According to PET-MAD-S 1.6+D3(BJ) (machine-learned potential), tetragonal NaTaO₃ [P4/mbm] (at a pressure of 8 GPa) has an enthalpy difference with respect to the Pm-3m structure of -48.07 meV/atom.